CaCl2(111) surface (Fm-3m, No. 225), film 3.8 angstroms in thickness | DFT-r2SCAN | surface energy γ 0.22 J/m2
AsNi, film with its surfaces parallel to the (11-20) planes, thickness ≈ 7 Å, Fe substituted for the outermost Ni | DFT-PBE | E_vac − EF 4.86 eV
PtTe (R-3m, No. 166), palladium-for-platinum substitution (Pd(Pt)), 1/14 substitution | DFT (LDA) (remark: doubtful: it includes the strain energy of another functional's geometry) | energy of substitution -0.03 eV
AlGaPSb (R3m, No. 160), magnesium-for-aluminum substitution (Mg(Al)), 1/7 substitution | DFT-PBEsol | lattice parameter a 4.070 angstrom | cell parameter along the c axis 20.57 angstrom | ⟨dNN⟩ (dopant site, 4-fold coordination) 2.627 angstrom | change in average atomic volume 0.158 %
Na3AgLi4Se4 (P-43m) | DFT-PBE | formation energy from the elements -0.99 eV atom⁻¹
BaPbTi2O6 (R3m) | DFT-PBE (remark: doubtful: the cell and its end members may not have kept one structure) | ΔH_mix relative to BaTiO3 (R3m) and PbTiO3 (R3m) 1.656 meV atom⁻¹
Al2Cu(110) surface (Immm, No. 71), film 9.0 angstroms in thickness | DFT-PBE | E_vac − EF 4.03 eV
wurtzite HgTe(10-10) surface, film 8.0 angstroms in thickness | DFT-PBEsol | E_vac − E_CBM 4.21 eV; vs lab value: HgTe (F-43m): electron affinity = 5.5 eV
B2 AuMg(110) surface, film 11.5 angstroms in thickness | DFT-PBE (remark: doubtful) | average DOS within approximately ±0.2 eV of the Fermi level 0.273 states/eV per atom
BiSb3Te6 (Cm, No. 8), neutral bismuth-on-antimony antisite defect (Bi(Sb)) (site 3 of 3), pure-element reservoirs, 30-atom supercell | PET-OMat-S (machine-learned potential) (remark: doubtful: it includes the strain energy of another functional's geometry) | formation enthalpy -0.17 eV
HfZrTi2O8 (Amm2) | DFT-PBE (remark: doubtful) | directionally averaged hole effective mass (harmonic mean) 1.165 m0
InO7Si2Y (C2, No. 5) | MACE-MPA-0 (machine-learned potential) | compression modulus 136 GPa